First-principles data

Within PBE0-D3(BJ)//ωB97X-D3(BJ), gaseous MnCp(C2H4)(CO)2⁻ (doublet, in loosely held pieces, anion of: dicarbonyl(cyclopentadienyl)(ethylene)manganese) is found to have an electronic energy of the quartet relative to the doublet of 0.01 eV.